{"compound": "GeSb2Se2Te2", "space_group": "R3m, #160", "system": "Cd replacing Sb (next to 6 Se), 1 out of 8", "method": "LDA", "remark": "doubtful: it includes the strain energy of another functional's geometry", "substitutional energy [eV]": -0.38}
{"compound": "NbNiSi", "space_group": "F-43m, #216", "system": "Ti replacing Nb, 1 out of 8", "method": "PBEsol", "remark": "doubtful: it includes the strain energy of another functional's geometry", "substitutional energy [eV]": -1.39}
{"compound": "MnP-type nickel monosilicide", "system": "Sb replacing Si, 1 out of 16", "method": "MACE-MPA-0 (machine-learned potential)", "substitutional energy [eV]": 1.31}
{"compound": "ordered Hf0.25Zr0.75O2", "space_group": "Pmm2, #25", "system": "F replacing O (site 6 of 6), 1 out of 16", "method": "LDA", "substitutional energy [eV]": 1.54}
{"compound": "LuNiBi", "space_group": "I-4m2, #119", "system": "Si replacing Bi, -1% biaxial strain in the (001) plane, 1/8 doping", "method": "PET-OMAD-S (machine-learned potential)", "substitutional energy [eV]": -0.12}
{"compound": "Ta3CN2", "space_group": "Cm", "system": "O substituting for N (site 1 of 2), 1 in 12", "method": "PBEsol", "substitutional energy [eV]": -1.47}
{"compound": "YSc4N5", "space_group": "R-3m, #166", "system": "Si replacing N (site 2 of 3), 1 out of 15", "method": "PET-OMat-S (machine-learned potential)", "substitutional energy [eV]": 5.92}
{"compound": "GaSn", "space_group": "I-4m2, #119", "system": "Al replacing Sn, 1 out of 16", "method": "PET-OMAD-S (machine-learned potential)", "substitutional energy [eV]": 0.33}
{"compound": "NbSiC2", "space_group": "P3m1", "system": "Zr substituting for Nb (site 1 of 2), 1 in 8", "method": "r²SCAN", "substitutional energy [eV]": -0.36}
{"compound": "Ba3LaAs2", "space_group": "C2/m", "system": "Cd substituting for As, 1 in 10", "method": "PET-OMat-S (machine-learned potential)", "substitutional energy [eV]": 2.54}
{"compound": "double perovskite Ba2CaIrO6", "system": "K replacing Ba, 1 out of 6", "method": "LDA", "substitutional energy [eV]": 3.40}
{"compound": "tetragonal WSi2", "space_group": "I4/mmm", "system": "Mo substituting for W, under -3.6% of biaxial strain in the (001) plane, 1 in 9", "method": "LDA", "remark": "doubtful: it includes the strain energy of another functional's geometry", "substitutional energy [eV]": -0.50}
{"compound": "InAl2N3", "space_group": "P3m1", "system": "Cd substituting for Al (site 2 of 4), 1 in 12", "method": "r²SCAN", "substitutional energy [eV]": 5.26}
{"compound": "Ca2ZnGe3H2", "space_group": "Pm", "system": "Sr substituting for Ca (site 1 of 2), 1 in 8", "method": "PET-OMat-S (machine-learned potential)", "substitutional energy [eV]": -0.11}
{"compound": "ordered In0.5Ga0.5Se", "space_group": "R3m, #160", "system": "Br replacing Se (next to 3 Ga), 1 in every 14, with +2% equibiaxial strain parallel to (0001) in the ordered crystal's frame", "method": "PBE+D3(BJ)", "substitutional energy [eV]": 0.69}
{"compound": "NaTiO2", "space_group": "R3m", "system": "Zr substituting for Ti, 1 in 7", "method": "r²SCAN", "substitutional energy [eV]": -0.12}
{"compound": "In3GaAl2Sb6", "space_group": "P-4m2, #115", "system": "Sn replacing In (site 1 of 2), 1 out of 6", "method": "PET-MAD-S 1.6 (machine-learned potential)", "substitutional energy [eV]": 0.62}
{"compound": "tungsten diphosphide", "space_group": "Cmc21, #36", "system": "S replacing P (4-fold site), 1 out of 24", "method": "r2SCAN+SOC", "remark": "doubtful: it includes the strain energy of another functional's geometry", "substitutional energy [eV]": 0.30}
{"compound": "C11b NbSi2", "space_group": "I4/mmm", "system": "Ga substituting for Si, 1 in 18", "method": "PBEsol", "substitutional energy [eV]": 0.97}
{"compound": "InGa3Se2S2", "space_group": "P3m1, #156", "system": "Sb replacing Se (site 1 of 2), 1 out of 8", "method": "PBE+D3(BJ)", "substitutional energy [eV]": 2.09}
{"compound": "Hf3Nb5N8", "space_group": "Pmm2, #25", "system": "C replacing N (site 2 of 4), 1 out of 16", "method": "PBEsol", "substitutional energy [eV]": 1.58}
{"compound": "LaBCO", "space_group": "Pmmm, #47", "system": "N replacing O (site 4 of 4), 1 out of 14", "method": "MACE-MPA-0 (machine-learned potential)", "substitutional energy [eV]": 4.15}
{"compound": "RuPdSi4", "space_group": "R-3m, #166", "system": "Ga replacing Si (10-fold site), 1 out of 16", "method": "PBE", "substitutional energy [eV]": 0.16}
{"compound": "nickel sulphide", "space_group": "P-3m1, #164", "system": "Cl replacing S, 1 out of 18", "method": "PET-MAD-S 1.6 (machine-learned potential)", "substitutional energy [eV]": 0.22}